First-principles data

crystal & symmetry & system & theory & maximum first-shell bond length around xenon [angstrom] & ε$_{zz}$ (z normal to the (100) plane) [%] \\
\hline
monoclinic C2 F2 O4 Xe1 & C2/m, no. 12 & -3% biaxial strain in the (100) plane & rVV10 & 2.057 & 3.514 \\